According to MACE-MPA-0 (machine-learned potential), Ba$_5$CaO$_6$ in C2/m has a formation energy of -2.62 eV per atom.
At the DFT (PBEsol) level, Au$_2$GaSb in I$\bar{4}$2d shows a formation energy of -0.03 eV per atom.
According to r²SCAN+D3(BJ)-ATM+SOC, In$_2$Al in C2/c has a formation energy of 0.09 eV per atom.
According to DFT-LDA, Pb6STe4Se in Cm (remark: doubtful: it includes the strain energy of another functional's geometry) has a formation energy of -0.45 eV per atom.
According to DFT (PBEsol), KBiSTe in R3m has a formation energy of -0.71 eV per atom.
At the HSE06+D3(BJ) level, an ultrathin sheet of In$_2$Ga$_4$Te$_3$S$_3$ in Cm (1 layer) (remark: doubtful: it includes the strain energy of another functional's geometry) shows a formation energy of -0.43 eV per atom.
At the DFT (PBEsol) level, Na$_2$ScSbSe$_3$S in Pm shows a formation energy of -1.13 eV per atom.
According to RPA@r²SCAN, MgLaInSiO$_6$ in I$\bar{4}$ has a formation energy of -2.82 eV per atom.
At the OFR2 level, InYZn in P$\bar{6}$2m (remark: doubtful: it includes the strain energy of another functional's geometry) shows a formation energy of -0.51 eV per atom.
At the DFT-LDA level, Ta$_2$Ti$_2$Cu$_3$ in P3m1 shows a formation energy of -0.04 eV per atom.
At the LAK level, Y$_4$SiSeS$_2$ in P2/m (remark: doubtful: it includes the strain energy of another functional's geometry) shows a formation energy of -1.84 eV per atom.
At the HSE06 hybrid DFT level, Na$_{10}$AsPO$_8$Te$_2$ in P$\bar{4}$m2 shows a formation energy of -1.72 eV per atom.
According to DFT-LDA, ZrNbNiP in P2$_1$/m (remark: doubtful: it includes the strain energy of another functional's geometry) has a formation energy of -0.93 eV per atom.
According to HSE06 hybrid DFT, Sr$_3$NiAu in C2/m (remark: doubtful: it includes the strain energy of another functional's geometry) has a formation energy of -0.26 eV per atom.
According to PBEsol+D3(BJ), In$_7$Sn$_5$ in Pmm2 has a formation energy of -0.05 eV per atom.
At the SCAN level, MgAl$_2$SeS$_3$ in Cm (remark: doubtful: it includes the strain energy of another functional's geometry) shows a formation energy of -1.34 eV per atom.
According to r2SCAN meta-GGA, Ba$_2$Y$_2$Bi$_2$S in I4/mmm has a formation energy of -1.40 eV per atom.
At the DFT (PBEsol) level, Rh3Ga in Pm-3m shows a formation energy of -0.26 eV per atom.
At the r2SCAN meta-GGA level, Sc2Te3 in Fddd shows a formation energy of -1.45 eV per atom.
According to N12, Hf$_4$C$_3$ in R$\bar{3}$m (remark: doubtful: it includes the strain energy of another functional's geometry) has a formation energy of -0.85 eV per atom.
According to HSE06 hybrid DFT, a sheet of TiNiSnS3 in P21/m (1 layer) (remark: doubtful: it includes the strain energy of another functional's geometry) has a formation energy of -0.81 eV per atom.
At the SevenNet-l3i5 (machine-learned potential) level, Zn$_2$Al$_3$GaSe$_4$S$_4$ in P222 shows a formation energy of -0.87 eV per atom.
At the DFT (PBEsol) level, Sc$_2$Pd$_2$Pb in P4/mbm shows a formation energy of -0.80 eV per atom.
At the r2SCAN meta-GGA level, Y$_3$Fe$_2$B$_2$N$_3$ in I4/mmm (remark: doubtful: it includes the strain energy of another functional's geometry) shows a formation energy of -1.30 eV per atom.